r2SCAN meta-GGA gives CuCa₂O₃ [Immm, #71] a root-mean-square displacement of oxygen atoms along a at 298 K of 0.095 Å, a square root of the b-axis mean-square displacement of O at 298 K of 0.076 Å and an O c-axis RMS displacement at 298 K of 0.073 Å.
r2SCAN meta-GGA predicts that Zr2S [Pnnm] has an average volume per atom of 18.7 A^3/atom.
r²SCAN+rVV10 predicts that orthorhombic PbCsBr₃ has a nearest-neighbour bond length d(Pb–Br) of 2.85 Å and a nearest-neighbour bond length d(Cs–Br) of 3.65 Å.
HSE06 with spin–orbit coupling predicts that electrons in AlSbO4 [Cmmm] has a Seebeck coefficient at 600 K and a carrier concentration of 1e+18 cm⁻³ of -437 μV/K, a Seebeck coefficient at 600 K and a carrier concentration of 1e+19 cm⁻³ of -244 μV/K and a Seebeck coefficient at 600 K and a carrier concentration of 1e+20 cm⁻³ of -88 μV/K.